reaction cyclo[C(C)CCC(CC)CHCH]* → cyclo[C(C)CCC(C)CHCH]* + C* on Ru(10-15)
functional: optB88-vdW//rev-vdW-DF2
remark: not checked against measurements
reaction energy with each species adsorbed separately: 0.36 eV

dissociation of adsorbed MoCl5 into adsorbed MoCl4 and Cl on Cl-precovered Mo(110) (8.0 Cl atoms per nm²), surface cell area 1.12 nm²
functional: r2SCAN+rVV10//rev-vdW-DF2
remark: this method puts whole depositions too far uphill; the layer rearranges into a higher form than its reference, and a lower one may exist; an adsorbed state may be short-lived
reaction energy with each species adsorbed separately: -0.19 eV